{"compound": "As1 La6 Mg12 P17 Zn6", "space_group": "P31m, #157", "method": "HSE", "computed widest gap near the Fermi level [eV]": 1.130, "computed gap between filled and empty levels [eV]": 1.130}
{"compound": "Al2 Ga2 P3 Sb1", "space_group": "Pm, #6", "system": "substitutional Te on the Sb site, site fraction 1/4", "method": "WC", "computed widest gap near the Fermi level [eV]": 0.580, "computed gap between filled and empty levels [eV]": 0.000}